Computed values

Q: What does DD-PBE0 on HSE06 geometries give for Fe at the Ge position in tetragonal GeO2 (charge 0, spin 1, about D2h symmetry, nucleus: Ge with 6 O at 1.87 to 1.91 Å, 2.86 Å from the atom with the most spin, mean of 2 alike)?
A: The quadrupole coupling eQVzz/h of ⁷³Ge is 20.1 MHz and the net spin on the atom (in its Voronoi cell) is -0.001 electrons.